[r²SCAN+rVV10] clean W(110) surface, reaction MoCp2H2 → C10H11Mo* + H* (by C-H scission; MoCp2H2 = bis(cyclopentadienyl)dihydridomolybdenum) at a full inhibitor layer of acetylacetone (enol) (bound by Hacac → C5H7O2* + ½ H2; 2.7 per nm²), 1.48 nm² cell (remark: not checked against measurements; the inhibitors move aside, over an unknown barrier): transition-state energy (relative to the separated reactants) = 2.00 eV, activation barrier (from the adsorbed state) = 2.57 eV, reaction energy (from the separated reactants to the adsorbed products) = 1.29 eV
[r²SCAN+rVV10] clean Ru(0001) surface, reaction Ru(cymene)(chd) → C16H21Ru* + H* (by C-H scission; Ru(cymene)(chd) = (1,3-cyclohexadiene)(p-cymene)ruthenium) at a full inhibitor layer of acetylacetone (enol) (bound by Hacac → C5H7O2* + ½ H2; 2.5 per nm²), less one molecule per cell,, 1.57 nm² cell (remark: not checked against measurements; the top may be a constrained point on the way into the layer): transition-state energy (relative to the separated reactants) = -0.18 eV, activation barrier (from the adsorbed state) = 0.87 eV, shift of the transition-state energy by the inhibitor (inhibited less uninhibited surface, each at its best site) = 2.19 eV
[r²SCAN+rVV10] hydroxylated monoclinic ZrO2 (-111) surface with a bridging OH density of 4.5 nm⁻², reaction Ru(tmm)(CO)3 → Ru(tmm)(CO)2* + CO (Ru(tmm)(CO)3 = tricarbonyl(trimethylenemethane)ruthenium) at a full inhibitor layer of bis(dimethylamino)dimethylsilane (bound by SiMe2(NMe2)2 + H* → SiC4H12N* + C2H7N; 2.3 per nm²), less one molecule per cell,, 1.33 nm² cell (remark: not checked against measurements; an unconfirmed saddle): transition-state energy (relative to the separated reactants) = 0.58 eV, activation barrier (from the adsorbed state) = 1.59 eV, shift of the transition-state energy by the inhibitor (inhibited less uninhibited surface, each at its best site) = -0.12 eV
[HSE06-D3(BJ)//r²SCAN+rVV10] OH-terminated amorphous SiO2 (4.1 OH nm⁻²), reaction O-H* + AlMe2(OiPr) → O-AlMe(OiPr)* + CH4 (AlMe2(OiPr) = isopropoxodimethylaluminium) at a full inhibitor layer of (dimethylamino)trimethylsilane (bound by SiMe3(NMe2) + H* → SiC3H9* + C2H7N; 2.8 per nm²), 1.45 nm² cell (remark: not checked against measurements; one patch of a glass that a learned potential made; the slab has a lower form): transition-state energy (relative to the separated reactants) = 0.38 eV, activation barrier (from the adsorbed state) = 1.09 eV, shift of the transition-state energy by the inhibitor (inhibited less uninhibited surface, each at its best site) = 1.50 eV, reaction energy (from the separated reactants to the adsorbed products) = -2.13 eV, reaction energy (from the separated reactants to the separated products) = -1.95 eV
[HSE06-D3(BJ)//r²SCAN+rVV10] amorphous Si3N4 with 4.3 NH2 and 4.3 NH per nm², reaction N-H* + MoCl5 → N-MoCl4* + HCl at a full inhibitor layer of pivalic acid (bound by tBuCOOH + NH2* → C5H9O2* + NH3; 3.4 per nm²), 1.16 nm² cell (remark: not checked against measurements; from a constrained structure, not a true saddle; its edge-sharing tetrahedra may be unusually reactive; one patch of a glass that a learned potential made; the slab has a lower form): transition-state energy (relative to the separated reactants) = 5.05 eV, shift of the transition-state energy by the inhibitor (inhibited less uninhibited surface, each at its best site) = 6.31 eV
[optB88-vdW//r²SCAN+rVV10] clean Cu(111) surface, reaction [C2H3O2]* + AlMe3 → Me* + [C2H3O2]AlMe2* (AlMe3 = trimethylaluminium) at a full inhibitor layer of acetic acid (bound by AcOH → C2H3O2* + ½ H2; 6.7 per nm²), less one molecule per cell,, 1.48 nm² cell (remark: not checked against measurements): transition-state energy (relative to the separated reactants) = -0.34 eV, activation barrier (from the adsorbed state) = 0.68 eV, reaction energy (from the separated reactants to the adsorbed products) = -2.03 eV
[HSE06-D3(BJ)//r²SCAN+rVV10] amorphous Al2O3 with 7.2 OH per nm², reaction Mo(MeCp)(CO)2(NO) → Mo(MeCp)(CO)(NO)* + CO (Mo(MeCp)(CO)2(NO) = dicarbonyl(methylcyclopentadienyl)(nitrosyl)molybdenum) at a full inhibitor layer of acetylacetone (enol) (bound by Hacac + OH* → C5H7O2* + H2O; 3.6 per nm²), 1.11 nm² cell (remark: not checked against measurements; a surface atom is drawn up, over an unknown barrier; an unconfirmed saddle; one patch of a glass that a learned potential made; the slab has a lower form): transition-state energy (relative to the separated reactants) = 2.02 eV, activation barrier (from the adsorbed state) = 2.67 eV, shift of the transition-state energy by the inhibitor (inhibited less uninhibited surface, each at its best site) = 1.89 eV
[HSE06-D3(BJ)//r²SCAN+rVV10] OH-terminated amorphous HfO2 (6.7 OH nm⁻²), reaction O-H* + Hf(MeCp)2Me2 → O-Hf(MeCp)2Me* + CH4 (Hf(MeCp)2Me2 = dimethylbis(methylcyclopentadienyl)hafnium) at a full inhibitor layer of bis(dimethylamino)dimethylsilane (bound by SiMe2(NMe2)2 + H* → SiC4H12N* + C2H7N; 1.7 per nm²), less one molecule per cell,, 1.19 nm² cell (remark: not checked against measurements; one patch of a glass that a learned potential made): transition-state energy (relative to the separated reactants) = -0.45 eV, activation barrier (from the adsorbed state) = 1.16 eV, shift of the transition-state energy by the inhibitor (inhibited less uninhibited surface, each at its best site) = 0.17 eV, reaction energy (from the separated reactants to the adsorbed products) = -2.48 eV, reaction energy (from the separated reactants to the separated products) = -2.18 eV
[rev-vdW-DF2//r²SCAN+rVV10] pristine TiN(100), reaction TiCl4 → TiCl3* + Cl* at a full inhibitor layer of acetylacetone (enol) (bound by Hacac → C5H7O2* + ½ H2; 3.4 per nm²), 1.78 nm² cell (remark: not checked against measurements): transition-state energy (relative to the separated reactants) = 0.82 eV, shift of the transition-state energy by the inhibitor (inhibited less uninhibited surface, each at its best site) = 3.43 eV, reaction energy (from the separated reactants to the adsorbed products) = 0.11 eV
[ωB97M-V//r²SCAN+rVV10] OH-terminated amorphous Ta2O5 (4.7 OH nm⁻²), reaction O-[C5H13O2Si]* + MoO2Cl2 → O-MoO2Cl* + [C5H13O2Si]Cl at a full inhibitor layer of trimethoxy(propyl)silane (bound by Si(nPr)(OMe)3 + H* → SiC5H13O2* + CH4O; 1.6 per nm²), less one molecule per cell,, 1.27 nm² cell (remark: not checked against measurements; an unconfirmed saddle; one patch of a glass that a learned potential made; the slab has a lower form): transition-state energy (relative to the separated reactants) = 0.72 eV, activation barrier (from the adsorbed state) = 1.92 eV
[rev-vdW-DF2 on r²SCAN+rVV10 geometries] hydrogenated amorphous silicon carbonitride (SiCN:H) with 39% H (modelled as Si36N22C28H54), reaction Si-CH3 + HF → Si-F + CH4 of one molecule with one Si-CH3 bond, at one 1.85 Å bond picked for a low product, with the attacked Si bonded to 2 N and 2 C, and the leaving C to 3 H and 1 Si at angles of 108°, 110° and 114° to the bond (remark: barely checked against measurements; the glass is a bond-switching model; probably about 0.2 eV too low, to judge by coupled cluster on molecules; the highest of 2 saddles): transition-state energy (relative to the free gas and the empty glass) = 1.69 eV, activation barrier (from the molecule's lowest state beside the bond) = 1.72 eV
[rev-vdW-DF2//r²SCAN+rVV10] OH-terminated amorphous TiO2 (4.1 OH nm⁻²), reaction O-H* + Ru(EtCp)2 → O-Ru(EtCp)* + EtCpH (Ru(EtCp)2 = bis(ethylcyclopentadienyl)ruthenium) at a full inhibitor layer of butanethiol (bound by BuSH + OH* → C4H9S* + H2O; 2.7 per nm²), 1.46 nm² cell (remark: not checked against measurements; an unconfirmed saddle; one patch of a glass that a learned potential made): transition-state energy (relative to the separated reactants) = 1.56 eV, activation barrier (from the adsorbed state) = 2.38 eV, shift of the transition-state energy by the inhibitor (inhibited less uninhibited surface, each at its best site) = 1.11 eV